Compound, System, Method, Remark, Result
"Si(100)-(2×1), with one H on each dimer atom", "reaction Si-H* + HfCl4 → Si-HfCl3* + HCl (ligand exchange on a hydrogen-ended surface), 1.18 nm² cell", ωB97M-V//r²SCAN+rVV10, not checked against measurements, "activation barrier from the adsorbed state 1.86 eV; ETS relative to separated reactants 1.27 eV; Eb,rev referenced to the adsorbed products 0.28 eV; overall barrier height, largest energy difference between any state and a later, higher one, counting desorption 1.96 eV"
(101)-oriented α-cristobalite SiO₂ with 4.9 single surface silanol groups per square nanometer, "etch step (*O)3Si(NH2) + HF(g) → (*O)2SiF(NH2) + *OH (HF breaking the Si-O back bond), 1.63 nm² cell", HSE06-D3(BJ)//r²SCAN+rVV10 with a ωB97M-V cluster correction, r2SCAN+rVV10 missed its lab check on barriers; a higher saddle may lie on the way, energy barrier from the adsorbed reactants to the transition state 1.47 eV; TS energy relative to isolated reactants 0.74 eV; reverse barrier 0.45 eV